{"compound": "Ti2VAlC2", "space_group": "P3m1, no. 156", "method": "DFT (r2SCAN)", "formation energy [eV per atom]": -0.83}
{"compound": "YPtZnAl2", "space_group": "I4mm, no. 107", "method": "hybrid DFT (HSE06)", "computed band gap [eV]": 0.00}
{"compound": "ScAl2N3", "space_group": "I-4m2, no. 119", "system": "-1% uniaxial strain parallel to [001]", "method": "SevenNet-0 (machine-learned potential)", "energy relative to the unstrained cell [meV/atom]": 0.390, "uniaxial stress, positive in tension [GPa]": -1.034}
{"compound": "Ti6HfNb2In3", "space_group": "Cmmm", "method": "MACE-MPA-0 (machine-learned potential)", "bulk modulus [GPa]": 103}
{"compound": "Cs2K3NaH4F2", "space_group": "C2", "method": "DFT (r2SCAN)", "shortest distance from Na to its first shell of neighbours [Å]": 2.279, "longest distance from Na to its first shell of neighbours [Å]": 2.456}
{"compound": "ordered Ba1.5Sr0.5ZnAsSb", "space_group": "Pm, no. 6", "method": "hybrid DFT (HSE06)", "computed band gap [eV]": 1.02}
{"compound": "gamma-indium monoselenide", "experiment": "a = 4.005, c = 24.96 Å (rhombohedral, X-ray diffraction), density = 5.53 g/cm³ (rhombohedral)", "method": "r2SCAN+D3(BJ)", "lattice constant a [Å]": 4.024, "lattice constant c [Å]": 25.31, "density [g/cm³]": 5.442, "mean distance to the nearest neighbour [Å]": 2.645, "shortest distance from In to its first shell of neighbours [Å]": 2.644, "longest distance from In to its first shell of neighbours [Å]": 2.787}
{"compound": "Ba2SrZn2", "space_group": "P-3m1, no. 164", "method": "DFT (PBEsol)", "bulk modulus [GPa]": 18}
{"compound": "ordered Cd0.8Hg0.2S0.8Te0.2", "space_group": "Imm2, no. 44", "method": "hybrid DFT (HSE06)", "remark": "without LO-TO splitting", "highest zone-center phonon frequency [cm⁻¹]": 276}
{"compound": "Zr5Ru", "space_group": "Cmmm", "method": "DFT (r2SCAN)", "density of states within about 0.2 eV of the Fermi level [states/eV per atom]": 0.983}
{"compound": "Hf2MoC3", "space_group": "P-3m1, no. 164", "method": "PET-OMat-S (machine-learned potential)", "formation energy [eV per atom]": -0.68}
{"compound": "ordered In0.25Al0.75P0.5Sb0.5", "space_group": "Cm, no. 8", "system": "with the lattice vectors of GaAl3P2Sb2", "method": "DFT (PBEsol)", "computed band gap [eV]": 0.77}
{"compound": "LiNbO3-type MgTiO3", "space_group": "R3c", "system": "-1% uniaxial strain along [0001]", "experiment": "unstrained MgTiO3 (R-3): thermal conductivity = 6.7 W/(m K) (ceramic, 298 K, 1.7% porosity), thermal conductivity = 7.53 W/(m K) (commercial dielectric ceramic grade)", "method": "DFT (PBEsol)", "lowest optical phonon at the zone centre (negative if imaginary) [cm⁻¹]": 242.4, "mean lattice thermal conductivity at 300 K [W/(m K)]": 11.83, "lattice thermal conductivity across the c axis at 300 K [W/(m K)]": 12.02, "lattice thermal conductivity along the c axis at 300 K [W/(m K)]": 11.46, "mean lattice thermal conductivity at 300 K with a single isotope of each element [W/(m K)]": 11.96}
{"compound": "TaCu", "space_group": "P-6m2", "method": "vdW-DF", "elastic constant C13 [GPa]": 71.32, "elastic constant C33 [GPa]": 263.2, "elastic constant C44 [GPa]": 40.54, "Poisson's ratio (Hill average)": 0.364, "longitudinal speed of sound in a polycrystal [km/s]": 4.065, "transverse speed of sound in a polycrystal [km/s]": 1.881}
{"compound": "Hf2GeAs3", "space_group": "P-4m2, no. 115", "method": "DFT (r2SCAN)", "lattice constant a [Å]": 3.697, "lattice constant c [Å]": 8.174, "density [g/cm³]": 9.729, "mean distance to the nearest neighbour [Å]": 2.719, "mean distance from Ge to its 8 nearest neighbours [Å]": 2.741}
{"compound": "ordered GaP0.8Sb0.2", "space_group": "I-4m2, no. 119", "system": "with the lattice vectors of In5P4Sb", "method": "DFT (PBEsol)", "lowest optical phonon at the zone centre (negative if imaginary) [cm⁻¹]": 53.54}